First-principles data

La substituting for Ba in Ba3SrAs (R-3m) (1 in 21) was studied in vdW-DF-cx (remark: doubtful: it includes the strain energy of another functional's geometry), where its ΔE_sub equals 0.03 eV.

Within r2SCAN+rVV10, As(S) (site 2 of 3) in In₆TeS₃Se₂ (P3m1, #156) (1/9 substitution) is found to have a ΔE_sub of 1.73 eV.

Within rMS-RPBEl, Sc(Pt) in orthorhombic platinum silicide (1/16 substitution) is found to have a ΔE_sub of 0.88 eV.

Within PET-OMat-S (machine-learned potential), Sb(Se) in Sr₅Se₄Te (I4/m, #87) (1/16 substitution) is found to have a ΔE_sub of 2.90 eV.

Fe substituting for Ti in Ti3Pt (Pm-3n) (1 in 24) was studied in SOGGA (remark: doubtful: it includes the strain energy of another functional's geometry), where its ΔE_sub equals 0.07 eV.

Pd(Ga) in chalcopyrite copper gallium telluride (I4̄2d, #122) (1/10 substitution) was studied in r2SCAN+rVV10 (remark: doubtful: it includes the strain energy of another functional's geometry), where its ΔE_sub equals 1.21 eV.

Within DFT (PBEsol), As(Ge) (4-fold site) in Ca₂Pd₄SnGe₃ (P4̄m2, #115) (1/12 substitution) is found to have a ΔE_sub of -0.02 eV.

B(C) (next to 2 Hf and 4 Ta) in tetratantalum hafnium pentacarbide (I4/m, #87) (1/15 substitution) was studied in r2SCAN+D3(BJ)+SOC, where its ΔE_sub equals 0.39 eV.

Within rVV10, Zn substituting for Ga (site 1 of 6) in Ga2TeS (Cm) (1 in 18) is found to have a ΔE_sub of 0.42 eV.

Ag(Ta) in tantalum tetratelluride (C2/c, #15) (1/6 substitution) was studied in DFT (PBEsol) (remark: doubtful), where its ΔE_sub equals 2.47 eV.

Within SCAN+rVV10, Sn(Ti) (site 2 of 2) in Ni3Ti-type TiPt₃ (1/8 substitution) (remark: doubtful: it includes the strain energy of another functional's geometry) is found to have a ΔE_sub of 2.83 eV.

Li substituting for Mg (14-fold site) in BaMg6Sn2 (P4/mmm) (1 in 24) was studied in HSE06 hybrid DFT, where its ΔE_sub equals -0.25 eV.

Au(Hg) (site 2 of 2) in CdHgTe₂ (P3m1, #156) (1/8 substitution) was studied in PET-OMat-S+D3(BJ) (machine-learned potential), where its ΔE_sub equals 0.48 eV.

Within DFT (PBEsol), In(Bi) in Zr₂BiAs (P6₃/mmc, #194) (1/8 substitution) is found to have a ΔE_sub of 1.15 eV.

Within r2SCAN meta-GGA, Li(Ag) (site 2 of 5) in AgCu (P4mm, #99) (1/20 substitution) is found to have a ΔE_sub of -0.39 eV.

Co(Fe) (site 2 of 2) in 6H-BaFeO₃ (P6₃/mmc, #194) (1/6 substitution) was studied in DFT (PBEsol), where its ΔE_sub equals 1.21 eV.

Within r2SCAN+D3(BJ)-ATM, Au(Mg) (site 2 of 2) in MgHgS₂ (Cm, #8) (1/8 substitution) (remark: doubtful: it includes the strain energy of another functional's geometry) is found to have a ΔE_sub of 4.32 eV.

Ag(Al) (next to 6 Al and 8 Ru) in Ru₂Al₃ (I4/mmm, #139) (1/15 substitution) was studied in r2SCAN meta-GGA, where its ΔE_sub equals 3.13 eV.

Within r2SCAN+D3(BJ)-ATM, S(C) in cubic titanium carbide (1/27 substitution) is found to have a ΔE_sub of -0.57 eV.

Within r2SCAN meta-GGA, Sn substituting for Al (next to 4 Rh and 4 Ru) in Ru3RhAl4 (P4/mmm) (1 in 16) is found to have a ΔE_sub of 1.55 eV.

Within BLYP, Lu(Ca) in Ba₂CaAl₂P₄ (P1̄, #2) (1/4 substitution) (remark: doubtful: it includes the strain energy of another functional's geometry) is found to have a ΔE_sub of 0.29 eV.

N substituting for S (site 2 of 3) in Pt4S3Se4Te (P1) (1 in 6) was studied in PET-OMat-S+D3(BJ) (machine-learned potential), where its ΔE_sub equals 3.42 eV.

Within HSE06 hybrid DFT, As substituting for Ge (next to 1 C) in Ge5Si9C2 (Pmm2) (1 in 20) is found to have a ΔE_sub of 0.67 eV.

Within BEEF-vdW, Pb(Al) in B2 cobalt aluminide (1/16 substitution) is found to have a ΔE_sub of 3.96 eV.

Sb substituting for Ge (next to 1 Ge and 3 P) in Ge3AsP2 (C2/m) (1 in 18) was studied in PET-OMat-S+D3(BJ) (machine-learned potential) (remark: doubtful: it relaxed to a cell whose proportions differ from the given one's by over 8%), where its ΔE_sub equals 0.83 eV.

Within DFT (PBEsol), Fe(Ni) in TaNi₄Cu (F4̄3m, #216) (1/16 substitution) is found to have a ΔE_sub of 0.47 eV.

C substituting for As (site 2 of 3) in InGa6As7 (R3) (1 in 14) was studied in DFT (PBEsol), where its ΔE_sub equals 2.49 eV.

S(Se) (next to 1 Bi and 5 Sb) in Bi₂Sb₄Se₃Te₆ (P1, #1) (1/6 substitution) was studied in rVV10, where its ΔE_sub equals -0.14 eV.

Within DFT-LDA, S substituting for O in Y2BiO2 (I4/mmm) (1 in 10) (remark: doubtful: it includes the strain energy of another functional's geometry) is found to have a ΔE_sub of 5.22 eV.

Ba substituting for Ca in CaSi2 (I41/amd) (1 in 10) was studied in r2SCAN meta-GGA, where its ΔE_sub equals 0.39 eV.

Within PET-OMat-S (machine-learned potential), Hg(Au) in Pd₂AuZn (P4/mmm, #123) (1/8 substitution) is found to have a ΔE_sub of -0.11 eV.

Within DFT (PBEsol), Pb(Bi) (4-fold site) in Ba₂Pd₄SbBi₃ (C222, #21) (1/9 substitution) is found to have a ΔE_sub of 0.24 eV.